Simulation summary

Within PBE0-D3(BJ)//ωB97X-D3(BJ), the gas-phase dissociation SnH2 → SnH + H (remark: not checked against measurements) is found to have a bond dissociation energy D_0 of 2.49 eV.
Within PBE0-D3(BJ)//ωB97X-D3(BJ), the unimolecular decomposition of GeBr3(g) to GeBr2(g) and Br(g) (remark: not checked against measurements) is found to have a bond dissociation energy D_0 of 1.61 eV.